Q: What does DFT-LDA give for Sn4S2SeTe (C2/m)?
A: The V/N is 25.5 Å³ per atom.

Task: estimate the GGA-PBEsol result for Zn2SnGe2O8 (C2/m) (remark: doubtful: the cell and its end members may not have kept one structure).
Answer: mixing energy relative to Zn2Ge3O8 and Zn2Sn3O8 in the C2/m structure 25.70 meV per atom

Task: estimate the HSE12 result for CdHfN2 (R-3m) (under biaxial strain of -0.8% in the (0001) plane).
Answer: V/N 12.3 Å³ per atom

Q: What does SCAN give for Zr8LiPdAg2 (I4/mmm)?
A: The density of electronic states g(E) within roughly 0.4 eV on either side of the Fermi level is 0.685 states/eV per atom.

Q: What does GGA-PBEsol give for Cs2MoF5 (P4/mmm) (under biaxial strain of +1.5% in the (001) plane) (remark: not the ground state)?
A: The lowest ω_opt(Γ) (< 0 if imaginary) is 36.68 1/cm.

Q: What does mBEEF give for TiNbAlC (P-3m1)?
A: The V/N is 14.0 Å³ per atom.

Task: estimate the HISS+SOC result for Ca3MgPAsI2 (Pm).
Answer: harmonic mean of the directional hole effective masses 0.570 m₀ and mixing energy relative to Ca4PAsI2 and Mg4PAsI2 in the P2/m structure -20.53 meV per atom

Q: What does r²SCAN give for CaMgPb (Pnma) (remark: without LO-TO splitting)?
A: The highest Γ-point phonon frequency is 242 1/cm.